PBEsol gives the band of the bend of OH bonded to Si (the 2nd highest in wavenumber of 6 such; one mode per cell) at the reacting site before the step Si-O-H* + HfCl4 → Si-O-HfCl3* + HCl (earlier: SiCl4 binds at O-H and loses Cl as HCl, then H2O replaces the grafted group's Cl with OH, releasing HCl (three times)) on α-cristobalite SiO$_2$(101) surface with 4.9 single silanol groups per nm² (1.6 nm² cell) (remark: such values missed their lab check in r2SCAN+rVV10) a harmonic vibrational wavenumber ν̃ of 1111 cm-1.